Calculated properties

formula & functional & orientationally averaged effective hole mass (harmonic average) [m0] \\
\hline
chalcopyrite MgGeAs2 & LDA & 0.121 \\